Computed values

1. intermetallic Zr$_{2}$AgIn$_{5}$ (Pbam, No. 55): r²SCAN optical reflectivity R at 450 nm 57 %, optical reflectivity R at 550 nm 59 %, optical reflectivity R at 633 nm 56 %, optical reflectivity R at 650 nm 55 %